Computed values

AuPt₄U in F4̄3m, no. 216 was studied in r2SCAN meta-GGA, where its density equals 18.83 g/cm³, its energy above competing phases equals -78 meV/atom, its cohesive energy equals 5.95 eV/atom and its states at Fermi level equals 0.52 per eV per atom.